Computed values

Cl1 H6 I1 O2 (R3m) (-1% biaxial strain parallel to (0001)) was studied in optB88-vdW (remark: doubtful: it relaxed to a cell whose proportions differ from the given one's by over 8%; without LO-TO splitting), where its highest optical phonon frequency at Γ equals 2814 cm-1.